Yb2Fe17 (P63/mmc): calculated and measured properties

### Density
| source | value | notes |
|---|---|---|
| r²SCAN | 8.26 g/cm³ | calculated |
| expt. | 8.507 g/cm³ | Th2Ni17 type, X-ray density |
| expt. | 8.508 g/cm³ | Th2Ni17 type, X-ray density |